DFT results

compound	space group	case	method	remark	result
AuCu	R-3m	-	AM05	-	density of electronic states g(E) within roughly 0.2 eV on either side of the Fermi level 0.306 states/eV per atom; Fermi-surface average of vF 11.22 10⁵ m/s; unscreened plasma energy averaged over polarisation directions 8.607 eV; ωp (basal plane) 8.672 eV; intraband plasma frequency ωp (E ∥ c) 8.478 eV; ⟨ρλ⟩ (orientational average) 7.738 10⁻¹⁶ Ω m²
AlLu	#221	ε_[001] = +1.6%, uniaxial	DFT (PBEsol)	-	density of electronic states g(E) within roughly 0.2 eV on either side of the Fermi level 0.405 states/eV per atom; Fermi-surface average of vF 6.348 10⁵ m/s; ΔE vs. the undeformed cell 0.490 meV atom⁻¹; uniaxial tensile stress (negative in compression) 0.476 GPa
AlMoNSi	#186	-	HSE06 hybrid DFT	-	density of electronic states g(E) within roughly 0.2 eV on either side of the Fermi level 0.357 states/eV per atom
Y5AsSb4	I4/mmm	-	PBEsol+U	-	density of electronic states g(E) within roughly 0.2 eV on either side of the Fermi level 0.143 states/eV per atom
RhTa	#123	-	r2SCAN meta-GGA	-	density of electronic states g(E) within roughly 0.2 eV on either side of the Fermi level 0.723 states/eV per atom; Fermi-surface average of vF 6.412 10⁵ m/s; unscreened plasma energy averaged over polarisation directions 7.487 eV; ωp (basal plane) 7.422 eV; intraband plasma frequency ωp (E ∥ c) 7.614 eV; ⟨ρλ⟩ (orientational average) 6.305 10⁻¹⁶ Ω m²
ZrInSn	Cmcm	-	HSE06 hybrid DFT	doubtful: the k-mesh, or the interpolation on it, may be too coarse	density of electronic states g(E) within roughly 0.2 eV on either side of the Fermi level 0.385 states/eV per atom
Al2ZrTi	P4mm	-	HSE06 hybrid DFT	-	density of electronic states g(E) within roughly 0.2 eV on either side of the Fermi level 0.626 states/eV per atom; Fermi-surface average of vF 3.965 10⁵ m/s
Ba	Im-3m	-3% biaxial strain in the (001) plane	DFT (PBEsol)	-	density of electronic states g(E) within roughly 0.2 eV on either side of the Fermi level 1.290 states/eV per atom; Fermi-surface average of vF 3.810 10⁵ m/s; unscreened plasma energy averaged over polarisation directions 3.026 eV; ωp (basal plane) 2.993 eV; intraband plasma frequency ωp (E ∥ c) 3.093 eV; ⟨ρλ⟩ (orientational average) 22.76 10⁻¹⁶ Ω m²